formula & symmetry & case & method & mean density of states in a window of roughly ±0.4 eV centred on EF [states/eV per atom] \\
\hline
Al5RhCa & P4/mmm & - & rev-vdW-DF2 & 0.349 \\
HfAs & R3m & Ta substitutional on Hf (site 2 of 2), 1 out of 14 & optB86b-vdW & 0.385 \\
Y4As3Te & P63/mmc & - & GGA-PBEsol & 0.243 \\
Ga4AuPd3Ca2 & P-4m2 & - & r²SCAN & 0.493 \\